Calculated properties

Ni substituting for Al at the Σ9 (221)[1-10] symmetric tilt grain boundary in CsCl-type NiAl, substituting on the most open Al site, one antisite atom per 0.74 nm² by r2SCAN meta-GGA (remark: not checked against measurements) -> bulk-to-segregation-site energy difference for the solute, substitutional in bulk NiAl as reference (negative = exothermic segregation) 0.24 eV